## ullmannite-type IrBiS
HSE06 results
valence band complexity factor Nv*K* from HSE06: 5.9
minimum effective mass of holes over all directions at the HSE06 level: 0.39 m_0
largest principal hole effective mass (HSE06): 0.39 m_0
minimum vertical separation between the two highest valence bands near the VBM (HSE06): 0.28 eV
assured p-type complexity factor at the HSE06 level: 5.9
assured HSE06 hole DOS effective mass: 1.27 m_0